First-principles data

We ran r2SCAN+rVV10 on one Mn atom on free-standing graphene with a divacancy whose 4 rim atoms each carry one H (remark: this method missed its lab check) and found that its binding energy at the global-minimum site with respect to the free atom, positive if bound is 0.80 eV, its E_TS (through-sheet penetration, free atom = 0) is -0.01 eV, its most favourable site energy per Mn atom relative to bulk Mn is 2.66 eV, its transition-state energy for passing through the sheet, relative to bulk Mn is 3.44 eV, its energy relative to an adatom on the pristine sheet at its deepest site is -0.39 eV and its energy at the through-sheet saddle point with respect to an adatom on the defect-free sheet is 0.40 eV.
When one Se atom on free-standing monolayer h-BN with a single B vacancy is calculated with r2SCAN+rVV10 (remark: barely checked against measurements), the adsorption energy E_ads at the most favourable site (referenced to the free atom, positive means bound) is 5.63 eV and the energy relative to an adatom on the pristine sheet (at its deepest site) is -5.18 eV.
We ran r2SCAN+rVV10 on a single Pd atom on unsupported pristine single-layer graphene at 6% equibiaxial tensile strain (remark: this method missed its lab check) and found that its binding energy at the global-minimum site with respect to the free atom, positive if bound is 1.94 eV, its E_TS (through-sheet penetration, free atom = 0) is 3.59 eV, its most favourable site energy per Pd atom relative to bulk Pd is 2.50 eV and its transition-state energy for passing through the sheet, relative to bulk Pd is 8.02 eV.
We ran HSE06+rVV10 on r2SCAN+rVV10 geometries on isolated Li atom on substrate-free 1H-MoSe2 single layer with a through-thickness Se divacancy, one Se atom missing from each face at the same lateral site (remark: the same calculation in r2SCAN+rVV10 missed its lab check) and found that its binding energy at the global-minimum site with respect to the free atom, positive if bound is 2.60 eV, its E_TS (through-sheet penetration, free atom = 0) is 0.89 eV, its energy relative to an adatom on the pristine sheet at its deepest site is -0.97 eV and its energy at the through-sheet saddle point with respect to an adatom on the defect-free sheet is 2.52 eV.
When single Cr atom on free-standing monolayer 1H-WS2 with a single W vacancy is calculated with HSE06+rVV10 on r2SCAN+rVV10 geometries (remark: the same calculation in r2SCAN+rVV10 missed its lab check), the binding energy at the global-minimum site with respect to the free atom, positive if bound is 9.27 eV and the energy relative to an adatom on the pristine sheet at its deepest site is -8.44 eV.
When one Ni adatom on free-standing monolayer h-BN with a four-atom hole (one N and its three neighbours) whose 6 rim atoms each carry one H is calculated with RPBE on r2SCAN+rVV10 geometries (remark: the same calculation in r2SCAN+rVV10 missed its lab check; a lower state that displaces an atom of the sheet isn't counted), the binding energy at the global-minimum site with respect to the free atom, positive if bound is 0.06 eV and the energy relative to an adatom on the pristine sheet at its deepest site is 0.37 eV.
We ran rev-vdW-DF2 on one Au atom on free-standing monolayer 1H-TaS2 with one S vacancy in the upper face (remark: the same calculation in r2SCAN+rVV10 missed its lab check) and found that its binding energy at the global-minimum site with respect to the free atom, positive if bound is 3.64 eV, its E_TS (through-sheet penetration, free atom = 0) is 0.51 eV, its most favourable site energy per Au atom relative to bulk Au is -0.27 eV, its transition-state energy for passing through the sheet, relative to bulk Au is 3.88 eV, its energy relative to an adatom on the pristine sheet at its deepest site is -1.87 eV and its energy at the through-sheet saddle point with respect to an adatom on the defect-free sheet is 2.28 eV.
When a pair of substitutional W and F atoms on the Cu sublattice of Cu (Fm-3m) (periodic simulation cell of 108 sites) is calculated with PBEsol on rescaled r2SCAN geometries (remark: the same calculation in r2SCAN missed its lab check on indium's pairs in Cu and Ag), the maximum binding energy among the configurations examined (attraction positive) is 0.202 eV.
We ran HSE06+rVV10 on r2SCAN+rVV10 geometries on isolated Al atom on substrate-free 1H-MoS2 single layer with a through-thickness S divacancy, one S atom missing from each face at the same lateral site (remark: the same calculation in r2SCAN+rVV10 missed its lab check) and found that its binding energy at the global-minimum site with respect to the free atom, positive if bound is 2.92 eV, its E_TS (through-sheet penetration, free atom = 0) is -0.56 eV, its energy relative to an adatom on the pristine sheet at its deepest site is -1.24 eV and its energy at the through-sheet saddle point with respect to an adatom on the defect-free sheet is 1.12 eV.
When one Co atom on free-standing monolayer h-BN with a single B vacancy, at 6% biaxial tension is calculated with rev-vdW-DF2 on r2SCAN+rVV10 geometries (remark: the same calculation in r2SCAN+rVV10 missed its lab check), the binding energy at the global-minimum site with respect to the free atom, positive if bound is 8.99 eV and the energy relative to an adatom on the pristine sheet at its deepest site is -8.20 eV.
When the N–N interstitial–interstitial complex in Al2Cu (I4/mcm) (θ phase, 96-atom host supercell) is calculated with DFT (r2SCAN) (remark: not checked against measurements; may not be converged with the k-mesh), the maximum binding energy among the configurations examined (attraction positive) is -0.038 eV.
When an isolated Cl atom on suspended pristine monolayer h-BN is calculated with RPBE-D3(0) on r2SCAN+rVV10 geometries (remark: barely checked against measurements), the adsorption energy E_ads at the most favourable site (referenced to the free atom, positive means bound) is 0.62 eV and the energy relative to ½ Cl2 (at its deepest site) is 0.68 eV.
When one Pt atom on free-standing pristine graphene is calculated with HSE06+rVV10 on r2SCAN+rVV10 geometries (remark: the same calculation in r2SCAN+rVV10 missed its lab check), the binding energy at the global-minimum site with respect to the free atom, positive if bound is 1.60 eV and the E_TS (through-sheet penetration, free atom = 0) is 8.32 eV.
We ran RPBE on r2SCAN+rVV10 geometries on one Pt atom on free-standing monolayer GaS with one S vacancy in the upper face (remark: the same calculation in r2SCAN+rVV10 missed its lab check) and found that its binding energy at the global-minimum site with respect to the free atom, positive if bound is 6.02 eV and its energy relative to an adatom on the pristine sheet at its deepest site is -3.47 eV.
When Ni adatom on a free-standing 1H-MoS2 monolayer with a nearest-neighbour S divacancy in the top layer is calculated with RPBE on r2SCAN+rVV10 geometries (remark: the same calculation in r2SCAN+rVV10 missed its lab check), the binding energy at the global-minimum site with respect to the free atom, positive if bound is 3.58 eV and the energy relative to an adatom on the pristine sheet at its deepest site is -0.93 eV.
When Ni adatom on a free-standing InSe monolayer containing a single top-layer Se vacancy is calculated with rev-vdW-DF2 on r2SCAN+rVV10 geometries (remark: the same calculation in r2SCAN+rVV10 missed its lab check), the binding energy at the global-minimum site with respect to the free atom, positive if bound is 4.99 eV and the E_TS (through-sheet penetration, free atom = 0) is -2.99 eV.